DFT results

1. orthorhombic Y3AsO7 (space group Cmcm), spin-unpolarized: r²SCAN computed energy gap 3.5 eV
2. monoclinic Li4Ti3Sn2O12 (space group C2/c), temperature: 300: r²SCAN max. principal κ_L (300 K, BTE, r2SCAN) 2.99 W/mK, average LTC at 300 K excluding isotope scattering, from r2SCAN Boltzmann transport calculations 2.58 W/mK, relative weight of four-phonon processes in the scattering of heat-conducting phonons at 300 K (r2SCAN Boltzmann transport) 18.5 %, phonon mean-free-path at a normalised accumulated thermal conductivity of 0.5 at 300 K (Peierls–Boltzmann equation, r²SCAN) 11.7 nm, lattice thermal conductivity κ_a at 300 K from r2SCAN BTE calculations 2.73 W/mK, r2SCAN lattice thermal conductivity κ_L in the b direction at 300 K from the phonon Boltzmann equation 2.57 W/mK
3. monoclinic AgMgGaSe3 (space group Cm): r2SCAN+rVV10 max. principal κ_L (300 K, BTE, r2SCAN) 2.04 W/mK
4. Co3AlSi5 (space group Imm2): r²SCAN incompressibility 181 GPa
5. Hf3AlB8 (space group P6/mmm): r²SCAN V/N 10 Å³/atom
6. tetragonal MgIn8 (space group I4/mmm): r2SCAN, from the optical spectrum plasma frequency of the conduction electrons 7.91 eV
7. orthorhombic Li4SrAl (space group Cmcm): r²SCAN enthalpy of formation 0.0 eV per atom
8. Ca3Zr2O7 (space group I4/mmm): HSE computed E_g (direct) 5.09 eV
9. tetragonal Li2EuSiS4 (space group I-42m): r²SCAN (remark: without scattering by spins) lattice thermal conductivity κ_a at 300 K from r2SCAN BTE calculations 3.10 W/mK, r2SCAN lattice thermal conductivity κ_L in the b direction at 300 K from the phonon Boltzmann equation 3.10 W/mK, c-axis phonon thermal conductivity κ_ph at T = 300 K (Boltzmann transport equation, r²SCAN meta-GGA) 2.76 W/mK, average LTC at 300 K excluding isotope scattering, from r2SCAN Boltzmann transport calculations 3.04 W/mK, max. principal κ_L (300 K, BTE, r2SCAN) 3.10 W/mK
10. (20-1)-oriented monoclinic La6FeTl2 surface (space group C2/m), spin-unpolarized: r2SCAN+rVV10 surface formation energy 0.8 J/m^2
11. tetragonal ordered CuIn0.5Al0.5Se2 (space group I-4): r²SCAN V/N 23 Å³/atom
12. tetragonal Mg14ZnVO16 (space group P4/mmm): r2SCAN+U (remark: without scattering by spins) lattice thermal conductivity along the a axis at 300 K from the Boltzmann transport equation with r2SCAN+U 25.28 W/mK, κ_lat,b (300 K, BTE, r²SCAN+U) 25.28 W/mK, c-axis lattice thermal conductivity at 300 K from the Boltzmann transport equation with r2SCAN+U 28.34 W/mK, r2SCAN+U Boltzmann-transport lattice thermal conductivity κ_l along the highest-κ direction at 300 K 28.34 W/mK, directionally averaged isotopically pure lattice thermal conductivity κ_lat at 300 K from the Boltzmann transport equation with r²SCAN+U 27.49 W/mK
13. monoclinic SrPt2As2 (space group P21/c): r2SCAN+rVV10 V/N 20 Å³/atom
14. (1-20)-oriented triclinic PdS2Cl6 surface (space group P-1): r2SCAN+rVV10 surface formation energy 0.2 J/m^2
15. rhombohedral Ag3SnTe3 (space group R-3): HSEsol V/N 26 Å³/atom
16. orthorhombic HoGaO3 (space group Pnma): r²SCAN max. principal κ_L (300 K, BTE, r2SCAN) 7.22 W/mK